compound & system & method & remark & log₁₀(k_0/s⁻¹) at 25 °C, with the zero-point term absorbed into the prefactor k_0 & log10 of the reaction rate constant k in s⁻¹ at 400 °C, starting from the molecular precursor state beside the bond & decadic logarithm of the rate in s⁻¹, normalised per bond, with the dissolved molecules in equilibrium with 1 bar of gas at 400 °C & log₁₀(k_0/s⁻¹) at 400 °C, with the zero-point term absorbed into the prefactor k_0 & log10 of the reaction rate constant k in s⁻¹ at 900 °C, starting from the molecular precursor state beside the bond & decadic logarithm of the rate in s⁻¹, normalised per bond, with the dissolved molecules in equilibrium with 1 bar of gas at 900 °C \\
\hline
a-SiCN:H with 39 at.% H (modeled as Si36N22C28H54) & reaction Si-C + H2S → Si-SH + H-C of one molecule with one Si-C bond, at one 1.89 Å bond picked for a low transition state and for a low product, with the attacked Si bonded to 1 H, 1 N and 2 C, and the leaving C to 1 H and 3 Si at angles of 90°, 110° and 146° to the bond & transition-state theory on r²SCAN+rVV10 & not checked against measurements; the glass is a bond-switching model; rough, as the saddle's unstable mode wasn't resolved; no tunnelling or back reaction & 11.1 & -1.3 & -4.5 & 11.2 & 4.0 & -0.1 \\
amorphous SiOCN with 11% H (modelled as Si40O40N18C10H14) & reaction Si-C + H2 → Si-H + H-C of one molecule with one Si-C bond, at one 1.99 Å bond picked for a low transition state, with the attacked Si bonded to 2 O, 1 N and 1 C, and the leaving C to 4 Si at angles of 101°, 109° and 119° to the bond & transition-state theory on r²SCAN+rVV10 & not checked against measurements; the glass is a bond-switching model; other bonds change too; no tunnelling or back reaction & 8.7 & -6.2 & -8.9 & 9.3 & 0.4 & -2.4 \\